Simulation summary

## HfWO₄ (P2₁, monoclinic), (100) surface, 9.8 Å thick
LAK results
electron affinity χ: 4.2 eV

## Li2VAlO4, (100) film, about 10 Å thick (on the ordered crystal's own axes), with Co for the outermost V
r2SCAN meta-GGA results
electron affinity χ: 3.8 eV

## MnS2 (P-1), sheet, 2 layers
PBE+D3(BJ) results
remark: doubtful
electron affinity χ: 5.1 eV

## Cd₃SSeTe (P3m1, trigonal), (112̄0) surface, 8.8 Å thick
HSE06 hybrid DFT results
electron affinity χ: 4.0 eV

## ZrO₂ (Pnma, orthorhombic), (010) surface, 6.8 Å thick
PBE0@PBE results
electron affinity χ: 1.2 eV
experimental value: ZrO2 (phase not stated): electron affinity 2.5 eV

## ordered W₀.₂₅Mo₀.₇₅O₃ (Amm2, orthorhombic), two-dimensional structure, 2-layer slab
HSE06 hybrid DFT results
remark: doubtful
electron affinity χ: 7.9 eV

## Ga₃PAs₂ (P6₃mc, hexagonal), (101̄0) surface, 6.8 Å thick
DFT (PBEsol) results
electron affinity χ: 4.0 eV

## HfZrN₂Cl₂, two-dimensional structure
HSE06@PBE results
electron affinity χ: 4.0 eV

## BAlN₂, film, in (112̄0) orientation,, slab thickness of about 9 Å, indexed in the ordered cell, Al atoms nearest the surface replaced with Sb
PBE0@PBE results
electron affinity χ: 1.1 eV

## BiTeI (P3m1), sheet, 3 layers
HSEsol results
remark: doubtful
electron affinity χ: 3.9 eV

## CdSnPAs (R3m, rhombohedral), (112̄0) surface, 4.2 Å thick
DFT (PBEsol) results
electron affinity χ: 4.2 eV

## Na2Li2TeSe (R3m), (11-20) surface, 11.8 Å film
DFT (PBE) results
electron affinity χ: 2.0 eV